Calculated properties

We ran GGA-PBE on B2 OsHf (+1% biaxial strain in the (111) plane) and found that its electronic DOS in a window of about ±0.2 eV centered on the Fermi energy is 0.140 states/eV per atom, its total energy per atom referenced to zero strain is 4.046 meV/atom and its half-trace of the in-plane stress tensor (compression negative) is 3.829 GPa. We ran GGA-PBE on Mn4SiGe3 (R3, #146) and found that its electronic DOS in a window of about ±0.2 eV centered on the Fermi energy is 0.596 states/eV per atom, its degree of spin polarisation around E_F is -2.35 % and its highest spin moment of any atom is 2.026 μ_B. We ran AM05 on MnP-type CrP (Pnma, #62) (-4.5% biaxial strain in the (100) plane, other dimensions held) and found that its electronic DOS in a window of about ±0.2 eV centered on the Fermi energy is 0.697 states/eV per atom. We ran r²SCAN on Pt3Pd (Pm-3m, #221) and found that its electronic DOS in a window of about ±0.2 eV centered on the Fermi energy is 1.734 states/eV per atom.